DFT results

Compound	Functional	Lattice constant a [Å]	Density [g/cm³]	Mean distance to the nearest neighbour [Å]	expt.
fcc Au	DFT (PBEsol)	4.078	19.29	2.884	a = 4.078 Å (fcc), density = 19.3 g/cm³ (pure)